Compound & System & Theory & Remark & Result \\
\hline
freestanding HfO$_{2}$ membrane with (010) faces and 7 cation layers, derived from the polar oIII polymorph (Pca2_1) & without surface passivation, polar axis along [001] & one-shot HSE06 on r2SCAN+rVV10 orbitals and geometries & not checked against measurements; the k-mesh can miss a band edge & bulk-referenced EA on the higher-vacuum-level side of the slab 2.29 eV; electron affinity (EA) based on the bulk conduction band edge, on the side where the vacuum level is lower 2.08 eV \\
isolated slab with 8 metal-atom layers built from bulk P21/c ZrO$_{2}$ in the (011) orientation & surface oxygen replaced by fluorine (2 F per O), 1 O exchanged per side per 38 Å² & r2SCAN+rVV10 & not checked against measurements; the k-mesh can miss a band edge & EA (bulk band edge, mean of both faces) 4.07 eV \\
isolated slab with 6 metal-atom layers built from bulk P21/c Hf$_{0.5}$Zr$_{0.5}$O$_{2}$ in the (010) orientation & alternating Hf/Zr planes, under +1.5% in-plane biaxial strain, no adsorbates & r2SCAN+rVV10 & not checked against measurements; the k-mesh can miss a band edge & EA (bulk band edge, mean of both faces) 3.85 eV \\